Computed values

[HSE06] Sn5SSe3Te (R3m), on the lattice of Pb5SSe3Te: calculated E_gap = 0.5 eV
[HSE06] MgGeP2 (I-42d): calculated E_gap = 2.1 eV [experiment: MgGeP2 (sphalerite, F-43m): band gap 2.0 eV]